First-principles data

## monoclinic zirconia (P2$_1$/c), H–C complex (H$_\text{i}$–C$_\text{O}$), charge +1, on the O site with 3 Zr at 2.05 to 2.16 Å, atom: C with 1 H at 1.09 Å, 1 O at 1.50 Å and 3 Zr at 2.20 to 2.83 Å, part of the defect
HSE06 ΔSCF on r2SCAN geometries results
remark: such values missed their lab check
C 1s binding energy minus that of interstitial carbon in charge state +4: -8.94 eV

## w-Al$_{0.75}$Sc$_{0.25}$N with 6.25% Zr and 2.08% compensating vacancies on the cation sublattice, stress-free, one quasi-random Al32Sc12Zr3N48 cell, single domain
DFT (PBEsol) results
remark: the same calculation in r2SCAN+rVV10 missed its lab check
piezoelectric charge coefficient (d33): 27.5 pm/V
piezoelectric charge coefficient (d31): -9.5 pm/V
piezoelectric charge coefficient (d15): -2.2 pm/V
piezoelectric strain coefficient d33,f of a laterally clamped film, along c: 15.07 pm/V

## the reaction MoO2Br2* + AlH3* → AlH3Br* + MoO2Br* on Mo(110)
harmonic transition-state theory on rev-vdW-DF2 results
remark: this method missed its lab check on barriers; a bond is so stretched that an adsorbate may be little more than its pieces; the path may rise further; only an estimate, as no saddle converged
log10 k$_b$ (s⁻¹ per site, unit coverages) at 300 °C: 5.5

## 4H-SiC(0001), with one OH on each top Si atom, I atom (bonded to Hf; one of 4 alike) of intact adsorbed HfI4, coverage 1.02 per nm²
HSE06 ΔSCF on r2SCAN+rVV10 geometries results
remark: its lab check passed, but had no case like this; an idealized termination
I 3d5/2 core-level binding energy (CLBE, from the surface's pre-adsorption vacuum level, aligned to one measured peak): 623.21 eV

## Nb$_4$B$_3$C$_2$ (Cmcm), r2SCAN structure, axes c < a < b
LAK results
ballistic conductance per unit area across the (001) plane: 0.435 ×10¹⁵ S/m²
ballistic conductance per unit area across the (100) plane: 0.427 ×10¹⁵ S/m²
ballistic conductance per unit area across the (010) plane: 0.171 ×10¹⁵ S/m²
ballistic conductance per unit area across the (110) plane: 0.426 ×10¹⁵ S/m²
ballistic conductance per unit area across the (101) plane: 0.417 ×10¹⁵ S/m²
ballistic conductance per unit area across the (011) plane: 0.433 ×10¹⁵ S/m²

## [MoOF$_5$(OH)]2− in water, pentagonal bipyramidal, singlet
B3LYP-D4/C-PCM with no outer waters results
O–H distance for the bond involving the most positive hydrogen atom: 0.971 Å
vibrational zero-point energy: 70.9 kJ/mol
co-ordination number of the molybdenum centre: 7

## neutral I atom interacting with a neutral Tl atom in vacuum, lowest electronic state found, relative to the separate atoms
scalar-relativistic LDA results
remark: not checked against measurements; lacks spin-orbit coupling, which matters here
interatomic potential energy U(r) at r = 1.2 Å: 150.7 eV
interatomic potential energy U(r) at r = 1.3 Å: 98.25 eV
interatomic potential energy U(r) at r = 1.4 Å: 64.49 eV
interatomic potential energy U(r) at r = 1.5 Å: 42.32 eV
interatomic potential energy U(r) at r = 1.6 Å: 27.48 eV
interatomic potential energy U(r) at r = 1.8 Å: 10.46 eV

## carbon (C) (Fd$\bar{3}$m), interstitial N (N$_\text{i}$), neutral, 1 unpaired electron
HSE06 (partly with r2SCAN force constants) + T-matrix and Boltzmann transport results
remark: the same calculation in r2SCAN missed its lab check; leaves out scattering by the defect's spin or reorientation; from a small supercell, whose images affect the defect strongly
defect density required to reduce the lattice thermal conductivity by 10% at 300 K: 2.6e+18 per cm³
defect density required to reduce the lattice thermal conductivity by 50% at 300 K: 4.1e+19 per cm³

## amorphous SiO$_2$ surface with Si-CH$_3$ species at an areal density of 4.1 nm⁻², O atom (bonded to O and Si of the surface) of adsorbed atomic O, coverage 0.69 per nm²
r2SCAN ΔSCF on r2SCAN+rVV10 geometries results
remark: its lab check passed, but had no case like this; one small patch, and a learned potential made the glass; at best metastable, as a reacted form is lower; a bond of the surface opens; less sure, as electrons probably drifted into a level that the hole pulls down
O 1s core-level binding energy (CLBE, from the surface's pre-adsorption vacuum level, aligned to one measured peak): 538.16 eV
XPS chemical shift of O 1s from the substrate component: 0.82 eV
screening component of the substrate-referenced oxygen 1s binding-energy shift: -0.36 eV

## gas-phase silyl-transfer TS leading from the reactants ScBr$_3$ and Si$_2$H$_6$ to the products Sc(SiH$_3$)Br$_2$ and SiH$_3$Br, singlet path
ωB97X-D3(BJ) results
breaking Sc–Br bond length: 2.58 Å
order of the breaking scandium-bromine bond from Mayer analysis: 0.57
Si–Si distance of the bond being broken: 2.68 Å
breaking Si···Si Mayer bond order: 0.49
d(Sc–Si) of the forming bond: 2.59 Å
Mayer's bond order for the nascent scandium-silicon bond: 0.65

## clean a-HfO$_2$, etch step *Hf + *OH + HBr(g) → *Hf-Br + H2O(g) (HBr turning OH into H2O; once the site has reacted with 1 HBr), 1.19 nm² cell
RPBE//r2SCAN+rVV10 results
remark: not checked against measurements; a better way to the gas may need less; one patch of a glass that a learned potential made
product desorption energy: 0.26 eV

## In-Ga-Zn oxide (amorphous, 1:2:1 metal atomic ratio), O atom (bonded to 2 Ga and 1 Zn; 3.20 Å from the defect) at interstitial H (charge -1; as a hydroxyl; nearest metals Ga at 2.3 Å, Zn at 2.3 Å, In at 2.6 Å, Ga at 2.8 Å and Ga at 3.0 Å)
DFT (r2SCAN) results
remark: such values missed their lab check; a learned potential made the glass; it may ionize in a larger cell; metals trap two of the electrons, and in HSE06 such forms are almost never as stable as charge +1
¹⁷O NMR quadrupolar coupling parameter C_Q: 5.61 MHz
electric-field-gradient (EFG) asymmetry η: 0.33

## the aqueous cleavage of the B-O bond of B(OH)2-OSi(OH)3 (a cluster model of borosilicate glass) by acetic acid, 3 further explicit waters, etchant at 1 mol/L, associative path
LC-ωPBE-D3(BJ)/SMD//B3LYP-D4 results
remark: this method missed its lab check; in ωB97M-V/SMD it lies below a neighboring minimum, so is no barrier from that side
ΔG of TS2 vs. separated reactants (H transfer, 25 °C): 49.5 kJ/mol

## O vacancy whose neighbors include 2 N in place of 2 O, near the interface of a-Al$_2$O$_3$ on a-InGaZnO$_4$, 5.1 Å into the amorphous Al2O3 from interface 1
hybrid DFT (HSE06) results
remark: one site in one model; the defect moves or rebonds away from this site
net spin moment, q = 0: 0.00 Bohr magnetons

## Si$_{0.5}$Ge$_{0.5}$(100)-(2×1) with the dangling bond of each dimer atom saturated by one H, SiHCl3 adsorbed, 1.22 nm² cell
r2SCAN+rVV10 results
remark: one random arrangement of the alloy
adsorption-induced change in cell dipole moment, positive with the positive end outward: -0.12 e Å
ZPVE contribution to the adsorption energy: 0.01 eV
harmonic-limit adsorption entropy at 250 °C, 1 bar: -149 J/(mol K)

## gas-phase dissociative ionization e⁻ + TaCl4(acac) → TaCl4 + acac⁺ (rearranged) + 2 e⁻, acac: acetylacetonato
r2SCAN-D4//ωB97X-D3(BJ) results
remark: not checked against measurements
0 K thermochemical threshold energy: 12.82 eV

## gas-phase reaction Ti(nBu)(NMe2)3 → TiH(NMe2)3 + C4H8, C4H8: 1-butene
CCSD(T)//PBE0-D3(BJ) results
remark: not checked against measurements
reaction enthalpy change, ΔH$_{rxn}$ (298 K): 114.2 kJ/mol

## vapor-phase oxidative addition (OA) step CuI + HCl → CuHClI
ωB97X-D3(BJ) results
Hirshfeld charge of Cu in the first reactant: 0.36 e
bond distance d(Cl–H) (reactant 2, reacting bond): 1.28 Å
MBO(Cl–H) for the reacting bond in the second reactant: 0.99
Cl Hirshfeld charge (reactant 2): -0.13 e

## O vacancy near the interfaces of HfO$_2$ over SiO$_2$ on Si(001), 2.1 Å into the amorphous SiO2 from interface 3, the second interface of SiO2 with HfO2, total charge 0, reaction: Si-Si + H2 → Si-H + H-Si
DFT (r2SCAN) results
remark: one path at one site in one model; not checked against measurements
relative energy of the initial state (zero: separated neutral site and H$_2$ gas molecule): -0.18 eV
E$_{TS}$ relative to neutral site + H$_2$(g): 1.38 eV
formation energy of the final state from the neutral site and gas-phase H$_2$: -2.02 eV

## the aqueous cleavage of the Si-O bond of Si(C3H7)(OH)2-OSiH3 (a cluster model of a low-k film or a silane's monolayer) by HF with H3O⁺, 3 further explicit waters, etchant at 1 mol/L, its parts already together, associative path
r2SCAN-D4/SMD//B3LYP-D4 results
remark: this method missed its lab check; the change with temperature is unreliable
base-10 logarithm of the per-bond Eyring rate in s⁻¹ at 80 °C and a pre-associated etchant concentration of 1 mol L⁻¹: 1.4

## bare Co(0001), surface Co atom (bonded to 9 Co, and to Cl and Mo of the adsorbate; level with the adsorbate-free surface's top heavy atom; one of 4 alike) beside reacted MoCl5 (split into Cl4Mo (on Co) and Cl (on Co)), coverage 1.19 per nm²
PBEsol ΔSCF on r2SCAN+rVV10 geometries results
remark: its lab check passed, but had no case like this; other products may be lower; about the mean of a spin-split line
XPS chemical shift of Co 2p3/2 from the substrate component: -0.33 eV

## gaseous Hf(iPr)(OMe)3, name: isopropyltrimethoxohafnium
ωB97X-D3(BJ) results
zero-point vibrational energy (ZPVE): 5.900 eV

## adsorbate-free Rh (111) facet, O atom (bonded to C and Si) of intact adsorbed Si(OEt)4, coverage 1.01 per nm²
RPBE ΔSCF on r2SCAN+rVV10 geometries results
remark: not checked against measurements; the hole is probably overscreened in this small cell; a charge-transfer final state, so the main line may lie higher
core-level O 1s binding-energy shift (relative to O bonded to C and Si in gaseous Si(OEt)4, after adding the adsorbate-free surface's work function): 0.93 eV

## β-gallium oxide, Cr-for-Ga substitution (Cr$_\text{Ga}$), charge 0, spin 3/2, on the Ga site with 6 O at a mean 2.00 Å, about Cs symmetry, nucleus: Cr with 6 O at 1.96 to 2.04 Å, part of the defect and with the most spin
r2SCAN on HSE06 geometries results
net spin within the atom's Voronoi cell: 2.815 electrons